Computed values

Q: What does r2SCAN+rVV10 give for the band of the antisymmetric C-H stretch of CH3 bonded to N (mixed with the symmetric C-H stretch of CH3 bonded to C; the lower in wavenumber of 2 such; one mode per cell) at the reacting site after the step O-H* + (O)2Hf(NEtMe)2* → (O)3Hf(NEtMe)* + HNEtMe (earlier: Hf(NEtMe)4 binds at O-H and loses NEtMe as HNEtMe, then the grafted group loses NEtMe as HNEtMe to another O-H) on amorphous SiO2 with 4.1 OH/nm² (1.5 nm² cell) (remark: such values missed their lab check in r2SCAN+rVV10; one small patch, and a learned potential made the glass; the product may have lower forms)?
A: The harmonic frequency is 3029 cm^-1, the anharmonic wavenumber estimated from a Morse potential is 2895 cm^-1 and the harmonic frequency with H replaced by D is 2242 cm^-1.

Q: What does rev-vdW-DF2 give for the band of the P-H stretch of PH2 bonded to Ge (2 modes per cell) at the reacting site after the step PH3(g) → PH2* + H* (at two bonded surface atoms (bare Ge and bare Ge)) on otherwise hydrogen-terminated Si(110) surface (1.3 nm² cell) (remark: the product may have lower forms)?
A: The intensity-weighted harmonic frequency ΣI_iω_i/ΣI_i is 2291 cm^-1.

Q: What does DFT-PBEsol give for the band of the symmetric Si-C stretch of CH3 bonded to Si (one mode per cell) at the reacting site after the step N-H* + SiMe3(NMe2) → N-SiMe3* + HNMe2 on amorphous Si3N4 at surface coverages of 4.3 nm⁻² for NH2 and 4.3 nm⁻² for NH (1.2 nm² cell) (remark: such values missed their lab check in r2SCAN+rVV10; one small patch, and a learned potential made the glass; the product may have lower forms; less sure, as it couples to atoms that were held)?
A: The harmonic frequency is 628 cm^-1.